Simulation summary

compound, symmetry, method, remark, result
Zr3NiIr2ZnGa2, Amm2, r2SCAN, -, Zn quadrupolar coupling constant CQ (absolute value) 5.82 MHz; highest-frequency Zn NQR line 1.70 MHz; gallium electric field gradient (Vzz) 2.79 ×10²¹ V/m²; (Vxx − Vyy)/Vzz at the Ga site 0.74; Ga quadrupolar coupling constant CQ (absolute value) 11.5 MHz; highest-frequency Ga NQR line 6.26 MHz
Ca2Ru3B5, C2, r2SCAN, -, shortest B–B distance 1.65 Å; Ru–B nearest-neighbor distance 1.92 Å; Ca–B nearest-neighbor distance 2.70 Å
Sc3MgIn4, I4/mmm, r2SCAN, -, In quadrupolar coupling constant CQ (absolute value) 233 MHz; highest-frequency In NQR line 37.4 MHz
Ca2IrB10, Pbam, r2SCAN, -, N_3d(EF) of Ca in states/(eV·Ca atom) 0.085; N_5d(EF) of Ir in states/(eV·Ir atom) 0.36; N_2p(EF) of B in states/(eV·B atom) 0.15
Pt6InBi, P4/mmm, r2SCAN, -, density of states at the Fermi level with spin-orbit coupling 0.42 per eV per atom
SrLaMg4, F-43m, r2SCAN, -, average QTAIM atomic volume of Sr 23.1 Å^3; average QTAIM atomic volume of La 34.4 Å^3; average QTAIM atomic volume of Mg 30.2 Å^3
Mg2Ag7Sn2Bi, Cmmm, r2SCAN, -, Mg–Ag nearest-neighbor distance 2.82 Å; Ag–Sn nearest-neighbor distance 2.87 Å; Ag–Bi nearest-neighbor distance 2.98 Å
RhCuGa2, Cmme, r2SCAN, "metallic, and in good metals electrons carry most of the heat", "electronic contribution to the thermal conductivity (WF law, PBEsol, 300 K) 27 W/(m·K); bulk/shear modulus ratio 2.08; longitudinal sound velocity 5.40 km/s; transverse sound velocity 2.92 km/s; average sound velocity 3.26 km/s; θ_Debye 409 K; minimum lattice thermal conductivity κ_min 1.1 W/(m·K)"
NaSrP, P-62m, HSE06, -, computed minimum direct energy gap 2.04 eV; computed band gap including spin-orbit coupling 2.04 eV
FrPd2O3, R-3m, r2SCAN, -, electron DOS effective mass 18 m0; 300 K effective density of conduction-band states NC 1.9e+21 cm⁻³; gap to the next-higher conduction band 0.00 eV; hole effective mass 2.5 m0; hole density-of-states effective mass 6.5 m0; effective density of states at the valence band edge at 300 K 4.2e+20 cm⁻³
Mg2Ir, I4/mmm, r2SCAN, -, interband contribution to ε2 at 3 eV 9.2; interband contribution to ε2 at 5 eV 6.7
C15H7BBr4F2N2, C2/c, r²SCAN+rVV10, -, energy spacing of the two uppermost valence bands 0.00 eV